{"formula": "triclinic C20H20S2", "sg": "#2", "xc": "HSE06+D3(BJ)", "theoretical minimum direct band gap [eV]": 3.503}
{"formula": "fergusonite YNbO4", "case": "+3.38% [100]/[010] shear strain", "xc": "HSE", "theoretical minimum direct band gap [eV]": 5.462, "hole effective mass m_h* harmonically averaged over directions [m0]": 1.725, "strain energy per atom [meV atom⁻¹]": 2.465, "shear stress [GPa]": 1.867, "experiment": "unstrained YNbO4 (C2/c): optical gap = 4.4 eV (luminescence excitation spectrum)"}
{"formula": "hexagonal In2 Mg1 O6 Sn1", "sg": "#187", "xc": "GGA-PBEsol", "remark": "doubtful: the gap is so narrow that the bands may be crossed or inverted", "theoretical minimum direct band gap [eV]": 0.402}
{"formula": "orthorhombic ordered Ba0.5Ca0.5TiO3", "sg": "#25", "case": "(100) in-plane biaxial strain of +2.4%, no out-of-plane cell relaxation", "xc": "PBE0+SOC", "theoretical minimum direct band gap [eV]": 5.102}